Q: What does PBEsol+DMFT give for MoV3 in C2/m?
A: The max. long-lived d moment (PM state) is 0.261 Bohr magnetons, the largest instantaneous d-electron local moment is 1.883 Bohr magnetons and the quasiparticle mass renormalisation is 1.272.

Task: estimate the PBEsol+DMFT result for InRhHf4 in P4/mmm (biaxially strained by -2.4% in the (001) plane).
Answer: max. long-lived d moment (PM state) 0.078 Bohr magnetons, largest instantaneous d-electron local moment 1.221 Bohr magnetons and quasiparticle mass renormalisation 1.023

Q: What does PBEsol+DMFT give for PdV in Pmma (uniaxial [100] strain of +1.5%, laterally clamped)?
A: The max. long-lived d moment (PM state) is 0.872 Bohr magnetons, the largest instantaneous d-electron local moment is 2.148 Bohr magnetons and the quasiparticle mass renormalisation is 1.804.

Q: What does PBEsol+DMFT give for Pd7Fe2 in Fmmm?
A: The max. long-lived d moment (PM state) is 3.029 Bohr magnetons and the largest instantaneous d-electron local moment is 3.134 Bohr magnetons.